## [HfF2(OH)3(H2O)]- in aqueous media, singlet state, octahedral geometry
ωB97M-V/SMD//B3LYP-D4 with no outer waters results
Hf–F Wiberg bond index (min): 0.58
maximum Hf–F bond order (Wiberg): 0.59
smallest WBI between Hf and coordinated OH⁻: 0.71
max Wiberg BO for Hf–hydroxo bonds: 0.79
Hf–OH2 Wiberg bond index: 0.26